DFT results

bare α-Al2O3 (0001) substrate, Cl atom (bonded to Zr, and to Al of the surface; Cl-Zr 2.62 Å, Cl-surface Al 2.27 Å; one of 2 alike) of intact adsorbed ZrCl4, areal coverage of 0.73 per square nanometer by HSE06 ΔSCF on r2SCAN+rVV10 geometries (remark: its lab check passed, but had no case like this) → Cl 2p3/2 binding energy (referenced to the vacuum level of the adsorbate-free surface, calibrated to one measured line) 204.61 eV